DFT results

Na6MnCl8 [Fm-3m], neutral Na vacancy, 30-atom cell, from the pure elements
functional: PET-OMat-S (machine-learned potential)
ΔE_f: 3.3 eV

Zn2Ga3AlO8 [R-3m], neutral Al-on-Ga antisite, 28-atom cell, from the pure elements
functional: PBEsol
ΔE_f: -2.9 eV